Si(110) surface with each topmost Si atom capped by one hydrogen atom, reaction Si-H* + SiMe3(NMe2) → Si-SiMe3* + HNMe2 (SiMe3(NMe2) = (dimethylamino)trimethylsilane), lateral cell area 1.25 nm², under 10 Pa of gas; transition-state theory on ωB97M-V//r2SCAN+rVV10 (remark: r2SCAN+rVV10 missed its lab check on sticking probabilities; a higher saddle may lie on the way; the saddle covers only part of the step); log10 of the net rate per site in s⁻¹, ignoring competing reactions (150 °C) -20.1; log10 of the net rate per site in s⁻¹, ignoring competing reactions (250 °C) -16.8; log10 of the net rate per site in s⁻¹, ignoring competing reactions (350 °C) -14.5; log10 of the net rate per site in s⁻¹, ignoring competing reactions (450 °C) -12.8
a-Ta$_2$O$_5$ (4.7 OH/nm²), reaction OH* + aniline → NHPh* + H2O, lateral cell area 1.27 nm², under 10 Pa of gas; transition-state theory on HSE06-D3(BJ)//r2SCAN+rVV10 (remark: r2SCAN+rVV10 missed its lab check on sticking probabilities; one patch of a glass that a learned potential made; the slab has a lower form); log10 of the net rate per site in s⁻¹, ignoring competing reactions (150 °C) -3.2; log10 of the net rate per site in s⁻¹, ignoring competing reactions (250 °C) -0.3; log10 of the net rate per site in s⁻¹, ignoring competing reactions (350 °C) 0.2; log10 of the net rate per site in s⁻¹, ignoring competing reactions (450 °C) 0.1
Si0.5Ge0.5(100)-(2×1), with one H on each dimer atom, reaction Si-H* + SiMe3(NMe2) → Si-NMe2* + SiHMe3 (SiMe3(NMe2) = (dimethylamino)trimethylsilane), 1.22 nm² cell, gas at 10 Pa; transition-state theory on r2SCAN+rVV10 (remark: this method missed its lab check on sticking probabilities; one random arrangement of the alloy; with estimated vibrations); log10 of the net rate per site in s⁻¹, ignoring competing reactions (150 °C) -13.2; log10 of the net rate per site in s⁻¹, ignoring competing reactions (250 °C) -11.0; log10 of the net rate per site in s⁻¹, ignoring competing reactions (350 °C) -9.5; log10 of the net rate per site in s⁻¹, ignoring competing reactions (450 °C) -8.4
pristine Ru(0001), reaction [C4H9S]* + Ti(NMe2)4 → NMe2* + [C4H9S]Ti(NMe2)3 (Ti(NMe2)4 = tetrakis(dimethylamido)titanium) at a full inhibitor layer of butanethiol (bound by BuSH → C4H9S* + ½ H2; 5.7 per nm²), less one molecule per cell,, lateral cell area 1.57 nm², under 10 Pa of gas; transition-state theory on optB88-vdW//r2SCAN+rVV10 (remark: not checked against measurements; from a constrained structure, not a true saddle; the final products' energy is unknown; with estimated vibrations); log10 of the net rate per site in s⁻¹, ignoring competing reactions (150 °C) -46.5; log10 of the net rate per site in s⁻¹, ignoring competing reactions (250 °C) -39.0; log10 of the net rate per site in s⁻¹, ignoring competing reactions (350 °C) -33.8